PBEsol ΔSCF on r2SCAN geometries gives Te at the As position complexed with N at the As position in zinc-blende GaAs (charge +1, atom: Te with 4 Ga at 2.67 to 2.74 Å, part of the defect) (remark: such values missed their lab check, which had only other elements; one k-point can split like atoms by about 0.3 eV) a Te 3d XPS chemical shift vs. Te on the As site (q = +1) of -0.05 eV.
HSE06 ΔSCF on r2SCAN geometries predicts that a Te vacancy defect complexed with Na at the Cd position in cubic CdTe (charge -1, atom: Te with 3 Cd at 2.80 Å and 1 Na at 3.04 Å, 3.0 Å from the defect) (remark: such values missed their lab check, which had only other elements) has a Te 3d binding energy shift with respect to the pristine bulk of -0.66 eV.